DFT results

According to DFT-PBE, MnFeTe2 (P-3m1) has a mean density of states in a window of roughly ±0.2 eV centred on E_F of 0.592 states/eV per atom, a spin polarization P close to the Fermi level of 6.65 % and a largest atomic spin magnetic moment of 3.312 μ_B.